## bare tungsten(110), reaction [C4H9S]* + Mo(C6H6)2 → [C4H9S]Mo(C6H6)* + C6H6 at a full inhibitor layer of butanethiol (bound by BuSH → C4H9S* + ½ H2; 6.1 per nm²), less one molecule per cell,, 1.48 nm² cell, gas at 10 Pa
transition-state theory on rev-vdW-DF2//r2SCAN+rVV10 results
remark: not checked against measurements; from a constrained structure, not a true saddle; the reference layer relaxed to a lower form; the top is only an upper limit; the top may be a constrained point on the way into the layer; with estimated vibrations
log10 of the rate constant of the reaction from the adsorbed state in s⁻¹ (250 °C): -23.0